First-principles data

formula; case; functional; result
Cr(NH2OH)2(H2O)4³⁺ (aq); "octahedral, quartet, ligand bound by 2 O on N, protonated at amine N ×2; ligand, in any protonation state: hydroxylamine"; ωB97M-V/SMD//B3LYP-D4 with no outer waters; "HOMO eigenvalue -10.834 eV; LUMO level (possibly a diffuse orbital) 0.025 eV; solvation energy from a continuum solvent model -1816.6 kJ/mol; dipole moment relative to the centre of mass 5.87 D"
[Hf(C2H2O3)(OH)4]2- (solvent: water); "distorted octahedral, singlet, ligand bound by 1 alcohol O and 1 carboxyl O; ligand, in any protonation state: glycolate"; ωB97M-V/SMD//B3LYP-D4 with no outer waters; "HOMO eigenvalue -9.320 eV; LUMO level (possibly a diffuse orbital) 0.910 eV; solvation energy from a continuum solvent model -847.7 kJ/mol; dipole moment relative to the centre of mass 5.87 D"
aqueous [Pb(C2O4)2]²⁻; "distorted pyramidal, with the ion at the apex, singlet, ligand bound by 4 carboxyl O; ligand, in any protonation state: oxalate"; ωB97M-V/SMD//B3LYP-D4 with no outer waters; "HOMO eigenvalue -9.481 eV; LUMO level (possibly a diffuse orbital) 0.854 eV; solvation energy from a continuum solvent model -812.2 kJ/mol; dipole moment relative to the centre of mass 23.41 D"
aqueous [Au(C3H3N2)2]⁻; "linear, singlet, ligand bound by 2 ring N; ligand, in any protonation state: pyrazole"; ωB97M-V/SMD//B3LYP-D4 with no outer waters; "HOMO eigenvalue -8.677 eV; LUMO level (possibly a diffuse orbital) 1.357 eV; solvation energy from a continuum solvent model -202.2 kJ/mol; dipole moment relative to the centre of mass 3.84 D"
[Ag(C2O4)2]3− in water; "roughly T-shaped, singlet, ligand bound by 3 carboxyl O; ligand, in any protonation state: oxalate"; ωB97M-V/SMD//B3LYP-D4 with no outer waters; "HOMO eigenvalue -8.742 eV; LUMO level (possibly a diffuse orbital) 0.850 eV; solvation energy from a continuum solvent model -1496.2 kJ/mol; dipole moment relative to the centre of mass 6.58 D"
Ce(C6H15NO3)(H2O)5³⁺ (aq); "capped square antiprismatic, doublet, ligand bound by 3 alcohol OH and 1 amine N, protonated at coordinated alcohol O ×3; ligand, in any protonation state: triethanolamine"; ωB97M-V/SMD//B3LYP-D4 with no outer waters; "HOMO eigenvalue -9.218 eV; LUMO level (possibly a diffuse orbital) 0.262 eV; solvation energy from a continuum solvent model -1650.2 kJ/mol; dipole moment relative to the centre of mass 6.59 D"
water-solvated [ReO3(C6H5O2)(H2O)] complex; "distorted octahedral, singlet, ligand bound by 1 phenolic O and 1 phenolic OH, protonated at coordinated phenolic O; ligand, in any protonation state: catecholate"; ωB97M-V/SMD//B3LYP-D4 with no outer waters; "HOMO eigenvalue -8.576 eV; LUMO level (possibly a diffuse orbital) -0.497 eV; solvation energy from a continuum solvent model -119.8 kJ/mol; dipole moment μ 12.02 D"
aqueous-phase [Ce(SO3)(H2O)7]+; "capped square antiprismatic, doublet, ligand bound by 2 O; ligand, in any protonation state: sulfite"; ωB97M-V/SMD//B3LYP-D4 with no outer waters; "HOMO eigenvalue -8.794 eV; LUMO level (possibly a diffuse orbital) 0.342 eV; solvation energy from a continuum solvent model -492.3 kJ/mol; dipole moment relative to the centre of mass 20.22 D"
aqueous [Ce(C2O4)(H2O)7]⁺; "capped square antiprismatic, doublet, ligand bound by 2 carboxyl O; ligand, in any protonation state: oxalate"; ωB97M-V/SMD//B3LYP-D4 with no outer waters; "HOMO eigenvalue -8.804 eV; LUMO level (possibly a diffuse orbital) 0.323 eV; solvation energy from a continuum solvent model -592.4 kJ/mol; dipole moment relative to the centre of mass 29.36 D"
[Fe(C2H3N3)2(H2O)4]²⁺ complex in water; "octahedral, quintet, ligand bound by 2 ring N, protonated at ring N ×2; ligand, in any protonation state: 1,2,4-triazole"; ωB97M-V/SMD//B3LYP-D4 with no outer waters; "HOMO eigenvalue -8.789 eV; LUMO level (possibly a diffuse orbital) 0.515 eV; solvation energy from a continuum solvent model -728.9 kJ/mol; dipole moment relative to the centre of mass 2.53 D"
aqueous [Co(C2H8N2)3]²⁺; "octahedral, quartet, ligand bound by 6 amine N; ligand, in any protonation state: ethylenediamine"; ωB97M-V/SMD//B3LYP-D4 with no outer waters; "HOMO eigenvalue -8.645 eV; LUMO level (possibly a diffuse orbital) 0.977 eV; solvation energy from a continuum solvent model -730.4 kJ/mol; dipole moment relative to the centre of mass 0.01 D"
aqueous [Y(C4H5O6)(H2O)6]²⁺; "dodecahedral, singlet, ligand bound by 1 alcohol OH and 1 carboxyl O, protonated at alcohol O, carboxyl O and coordinated alcohol O; ligand, in any protonation state: L-tartrate"; ωB97M-V/SMD//B3LYP-D4 with no outer waters; "HOMO eigenvalue -10.734 eV; LUMO level (possibly a diffuse orbital) 0.336 eV; solvation energy from a continuum solvent model -1044.3 kJ/mol; dipole moment relative to the centre of mass 30.72 D"
[Rh(NH3)(OH)(H2O)4]²⁺ complex in water; octahedral coordination, spin singlet; ωB97M-V/SMD//B3LYP-D4 with no outer waters; "HOMO eigenvalue -10.009 eV; LUMO level (possibly a diffuse orbital) 0.064 eV; solvation energy from a continuum solvent model -958.6 kJ/mol; dipole moment relative to the centre of mass 7.33 D"
[Fe(C3H4N2)2(OH)(H2O)3]²⁺ complex in water; "octahedral, sextet, ligand bound by 2 ring N, protonated at ring N ×2; ligand, in any protonation state: imidazole"; ωB97M-V/SMD//B3LYP-D4 with no outer waters; "HOMO eigenvalue -9.470 eV; LUMO level (possibly a diffuse orbital) -1.288 eV; solvation energy from a continuum solvent model -762.6 kJ/mol; dipole moment relative to the centre of mass 7.24 D"
aqueous [MoO2(C7H4O3)(OH)(H2O)]⁻; "distorted octahedral, singlet, ligand bound by 1 carboxyl O and 1 phenolic O; ligand, in any protonation state: salicylate"; ωB97M-V/SMD//B3LYP-D4 with no outer waters; "HOMO eigenvalue -8.392 eV; LUMO level (possibly a diffuse orbital) 0.032 eV; solvation energy from a continuum solvent model -272.3 kJ/mol; dipole moment relative to the centre of mass 13.12 D"
aqueous [V(C5H7O2)(H2O)4]²⁺; "octahedral, triplet, ligand bound by 2 carbonyl O; ligand, in any protonation state: acetylacetonate"; ωB97M-V/SMD//B3LYP-D4 with no outer waters; "HOMO eigenvalue -9.481 eV; LUMO level (possibly a diffuse orbital) -0.734 eV; solvation energy from a continuum solvent model -834.4 kJ/mol; dipole moment relative to the centre of mass 6.62 D"